Calculated properties

Task: estimate the HSE06 hybrid DFT result for Mn4GaGe (Cmcm) (remark: doubtful: it includes the strain energy of another functional's geometry).
Answer: energy of mixing ΔE_mix (reference states: Mn2Ge and Mn2Ga, both in space group I4/mmm) -19.14 meV per atom